crystal, symmetry, system, theory, result
SrMgRh2Ge2, P4mm, "neutral Rh vacancy, 24-atom cell", DFT (r2SCAN), density of states within about 0.4 eV of the Fermi level 0.408 states/eV per atom
W2MoSe2Te4, P3m1, "Te_Se⁰ defect (site 1 of 2), 36 atoms per supercell, pure elements as reference", rev-vdW-DF2, defect formation energy 0.63 eV
TaMo5, P-3m1, "(10-10) face, 3.9-Å-thick slab", hybrid DFT (HSE06), calculated band gap 0.00 eV
CaZn2Sn2, I4/mmm, "(1 0 0) face, 6.7-Å-thick slab", WC, work function 3.90 eV
HgZn3STe3, P3m1, "(11-20) face, 6.4-Å-thick slab", SevenNet-0 (machine-learned potential), surface energy 0.10 J/m2
Ag4SnSe5, I4/m, "neutral Ag vacancy, 40-atom cell", DFT (LDA), density of states within about 0.4 eV of the Fermi level 0.461 states/eV per atom
InSnBr3, R3c, -, hybrid DFT (HSE06), calculated band gap 2.10 eV
Nb4GaGe, P4/mcc, "(1 0 1) face, 6.0-Å-thick slab", r2SCAN+SOC, density of states within about 0.2 eV of the Fermi level 0.777 states/eV per atom
AgCu7, Cmmm, "neutral Ag vacancy, 32-atom cell", hybrid DFT (HSE06), density of states within about 0.4 eV of the Fermi level 0.229 states/eV per atom
NiZnAs, P4/nmm, -, DFT (r2SCAN), density of states within about 0.2 eV of the Fermi level 0.428 states/eV per atom
Ge2SnSi2C3, P1, -, PET-MAD-S 1.6 (machine-learned potential), shear modulus (Hill average) 85.03 GPa; Young's modulus (Hill average) 211.5 GPa; highest zone-centre vibration of the computed cell 840.4 cm⁻¹; energy of mixing from Ge2Si3C3 and Ge2Sn3C3 in the Pm structure 40.69 meV/atom; Poisson's ratio (Hill average) 0.244; longitudinal speed of sound in a polycrystal 6.982 km/s
InB3N4, P3m1, "(11-20) face, 4.1-Å-thick slab", hybrid DFT (HSE06), calculated band gap 1.42 eV